{"formula": "Ru at the Σ19 (116)[1-10] symmetric tilt grain boundary in bcc Mo", "case": "one solute atom per 0.61 nm²", "xc": "r²SCAN", "remark": "only its sign was checked against measurements", "change in ideal work of separation per segregant atom, Rice-Wang thermodynamic model, segregant at its most favourable site on either fracture surface (negative if embrittling) [eV]": 0.02, "change in work of separation per area, solute in the most favourable surface site on either side of the fracture [J/m2]": 0.01}